Simulation summary

Calculations on La2NiGaO6 (C2/m) (no spin) with DFT (r2SCAN) yield an a-axis length of 9.450 Å, a unit cell dimension b of 5.438 Å, a lattice parameter c of 5.508 Å, a density of 7.240 g cm⁻³ and an average nearest-neighbor distance ⟨d_NN⟩ of 2.038 Å.

Calculations on rhombohedral CsMoBr₆ (#166) with DFT (r2SCAN) yield a mean atomic volume of 34.9 Å3/atom.

Calculations on tetragonal La₂InO₂ (#139) (+1.6% biaxial strain in the (001) plane) with HSEsol yield a computed VBM–CBM gap of 0.00 eV.

With PET-OMat-S (machine-learned potential), we obtain for tetragonal CoNiAl₂ (#139) a frequency of the lowest Γ-point optical mode (negative values denote imaginary frequencies) of 168.8 cm^-1.